Computed values

Within DFT (PBE), the (10-10) Ga3ScAl2N6 surface (space group P31m) (4.8 Å film) (remark: doubtful: it includes the strain energy of another functional's geometry) is found to have a specific surface energy of 2.1 J m-2.